Computed values

| Crystal | Symmetry | Case | Functional | Result |
|---|---|---|---|---|
| rhombohedral Sc2Al4C5 | R-3m, No. 166 | - | r2SCAN meta-GGA | density 3.27 g cm⁻³; signed distance to the hull of all other phases (positive above) 201 meV atom⁻¹; cohesive energy per atom 5.80 eV atom⁻¹; DOS at EF 0.55 per eV per atom |
| sulvanite-type copper vanadium selenide | - | - | r2SCAN+rVV10 | V/N 21.2 Å³/atom |
| ScGeSbTe4 | P21/m | - | Boltzmann equation in r2SCAN+rVV10 | fractional contribution of intermode tunnelling to κph at T = 300 K from the phonon Boltzmann equation in r2SCAN 5.00 %; lattice thermal conductivity anisotropy ratio κ_max/κ_min at 300 K (BTE, r2SCAN) 5.14; r2SCAN BTE phonon thermal conductivity κph in the direction of poorest heat conduction at 300 K 0.66 W/(m·K); average relative linewidth ⟨Γ/ω⟩ at 300 K from the r2SCAN phonon Boltzmann equation 1.40 %; κl,avg (300 K, phonon BTE, r2SCAN) 2.37 W/(m·K) |
| Tb2MnO4(PO4) | I-4m2 | temperature: 300 | Boltzmann equation in r2SCAN+rVV10 | average relative linewidth ⟨Γ/ω⟩ at 300 K from the r2SCAN phonon Boltzmann equation 1.50 %; fractional contribution of intermode tunnelling to κph at T = 300 K from the phonon Boltzmann equation in r2SCAN 2.33 % |
| rhombohedral Y6Sc7Te8Se6 (2-1-13) surface | R-3, No. 148 | - | r2SCAN meta-GGA | surface energy γ 0.49 J/m^2 |
| AgCu3O2 | Cmce | temperature: 300 | r2SCAN+U | lattice thermal conductivity along the most conductive direction at 300 K (BTE, r2SCAN+U) 1.78 W/(m·K); r2SCAN+U BTE mean phonon thermal conductivity at 300 K neglecting phonon-isotope scattering 1.46 W/(m·K); four-phonon contribution to the total scattering rate of heat-carrying phonons at 300 K (BTE, r2SCAN+U) 20.8 %; Λ50 (r2SCAN+U phonon BTE, 300 K) 2.6 nm; r2SCAN+U phonon thermal conductivity in the a direction at 300 K from Boltzmann transport theory 1.31 W/(m·K); r2SCAN+U phonon thermal conductivity in the b direction at 300 K from the Boltzmann transport equation 1.78 W/(m·K) |
| orthorhombic HfTa8MoGa2 (130) surface | Cccm, No. 66 | - | r2SCAN meta-GGA | surface energy γ 2.51 J/m^2 |
| BiSb | P4/mmm | - | r2SCAN+rVV10 | net spin moment 0.00 μ_B/atom |